Simulation summary

Ca$_2$LaPt$_2$PdGe$_3$ (Amm2) by r2SCAN -> lowest zone-centre optic mode frequency (negative when imaginary) 51.85 cm^-1
rutile magnesium fluoride by PBEsol -> lowest zone-centre optic mode frequency (negative when imaginary) 83.36 cm^-1